Task: estimate the PBEsol result for a nanosheet of Al1 In5 S2 Se3 Te1.
Answer: average distance from each atom to its closest neighbor 2.531 Å, thickness d from the bottommost to the topmost atom 5.463 Å, lattice parameter along the a axis 6.838 Å, lattice parameter b 11.80 Å, mean bond length at the In site for 4-fold coordination 2.676 Å and mean bond length at the Al site for 4-fold coordination 2.441 Å

Q: What does PBE+D4 give for a (10-10)-oriented surface of wurtzite cadmium selenide [No. 186] (t_film = 11.2 Å)?
A: The surface energy σ is 0.4 J m-2.